HSE run on scheelite-type ZrSiO4, Si-site As (AsSi), 1 in 4 finished: substitutional energy = 6.73 eV
HSE03 run on monoclinic Nb2V2C3 (C2/m, monoclinic), (0 0 1) facet, 10.0 Å film (remark: doubtful: it includes the strain energy of another functional's geometry) finished: specific surface energy = 2.38 J/m²